Simulation summary

Task: estimate the HSEsol result for CoCuAu8 (space group Cmmm) (remark: not the ground state).
Answer: spin polarisation near the Fermi level -12.48 % and largest spin moment on one atom 2.527 μB

Q: What does PBEsol give for SnPtTe4 (space group P2/m)?
A: The density of states within about 0.2 eV of the Fermi level is 0.374 states/eV per atom, the shear modulus (Hill average) is 21.19 GPa, the Young's modulus (Hill average) is 56.79 GPa, the Poisson's ratio (Hill average) is 0.340, the longitudinal speed of sound in a polycrystal is 3.239 km/s and the transverse speed of sound in a polycrystal is 1.594 km/s.

Q: What does HSE06 give for NbRuIrCo (space group Pmmm) (pressure: 1.5 GPa)?
A: The calculated band gap is 0.00 eV.

Q: What does PBEsol give for KScIn2I5Cl (space group P1) (remark: without LO-TO splitting)?
A: The top optical phonon is 277 cm-1.